Simulation summary

r2SCAN+rVV10 run on (111)-oriented CoSi2 with a bare surface ending in the atomic planes Si, Co, Si, surface Si atom (bonded to 3 Co and Si, and to Cl and Mo of the adsorbate; 0.1 Å above the adsorbate-free surface's top heavy atom) beside reacted MoOCl4 (split into Cl2MoO (on Co and Si), Cl (on Si) and Cl (on Co and Si)), coverage 0.91 per nm² (remark: other products may be lower) finished: shortest bond length Si-Co = 2.21 Å, longest bond length Si-Co = 2.35 Å, bond length Si-Si = 2.52 Å, bond length Si-Cl (to the adsorbate) = 2.17 Å, bond length Si-Mo (to the adsorbate) = 2.55 Å